Simulation summary

Calculations on S on the O site (S_O) in rutile-type tungsten dioxide (dopant: S, 25%) with GGA-PBEsol yield a density of states within about 0.4 eV of the Fermi level of 0.317 states/eV per atom. Calculations on hexagonal Al₃IrNb₂ in P6₃/mmc with DFT-LDA (remark: doubtful: it includes the strain energy of another functional's geometry) yield a formation energy of -0.60 eV per atom. With HSE, we obtain for a (112̄0) thin film of Al₂CaPt (thickness t ≈ 9 Å (ordered-cell indices), Mg substitution at the outermost Al sites) a calculated band gap of 0.00 eV. Calculations on Ir5RhPt2Al8 in Fmmm with PET-OMat-S (machine-learned potential) yield a bulk modulus of 209 GPa. With PET-MAD-S 1.6 (machine-learned potential), we obtain for a neutral Bi vacancy (V_Bi) (next to 3 Al and 1 Ga) in rhombohedral ordered Ga₀.₅Al₀.₅Bi in R3m (28 atoms per supercell, pure elements as reference) a formation energy of 2.67 eV. With GGA-PBEsol, we obtain for monoclinic Co₂GeLa₂Pb₃Si₂ in C2 a density of states within about 0.4 eV of the Fermi level of 0.417 states/eV per atom, a shear modulus (Hill average) of 43.87 GPa, a Young's modulus (Hill average) of 112.2 GPa, a highest zone-centre vibration of the computed cell of 393.5 cm⁻¹, an energy of mixing from LaCoGe2Si and LaCoPb2Si in the I4mm structure of 24.5 meV/atom and a Poisson's ratio (Hill average) of 0.279. Calculations on a (100)-oriented surface of tetragonal AgAlMg₂Se₄ in I4̄2m (14.9 Å thick) with GGA-PBEsol yield a surface energy of 0.72 J/m². Calculations on a neutral O interstitial in AuAg12Sn6 in R-3 (38-atom cell) with r²SCAN yield a largest shift of a host atom of 0.384 Å.